{"formula": "α-cristobalite SiO2(101) at a hydroxyl coverage of 4.9 nm⁻² (one OH per silanol Si)", "case": "reaction O-SiH2(NHtBu)* + MeOH → O-SiH2(OMe)* + tBuNH2 (co-reactant's ligand exchange; following O-H* + SiH2(NHtBu)2 → O-SiH2(NHtBu)* + tBuNH2; the grafted Si is bonded to one O of the surface), lateral cell size 1.63 nm²", "xc": "HSE06-D3(BJ)//r2SCAN+rVV10", "remark": "the saddle covers only part of the step", "calculated gap of the thin slab with its surface states (at the transition state) [eV]": 6.52}
{"formula": "(111) surface of silicon with every outermost atom terminated by a single hydrogen atom", "case": "etch step (*Si)3SiH + Br(g) → (*Si)3Si• + HBr(g) (Br• taking H), 1.15 nm² slab model", "xc": "HSE06-D3(BJ)//r2SCAN+rVV10", "remark": "its k-points omit Γ, so the gap may be too wide", "calculated gap of the thin slab with its surface states (before the step) [eV]": 1.85, "highest occupied level of the slab (before the step, relative to vacuum) [eV]": -5.27, "lowest unoccupied level of the slab (before the step, relative to vacuum) [eV]": -3.42, "calculated gap of the thin slab with its surface states (after the step, with any gaseous product gone) [eV]": 1.50, "highest occupied level of the slab (after the step, with any gaseous product gone, relative to vacuum) [eV]": -5.30, "lowest unoccupied level of the slab (after the step, with any gaseous product gone, relative to vacuum) [eV]": -3.80}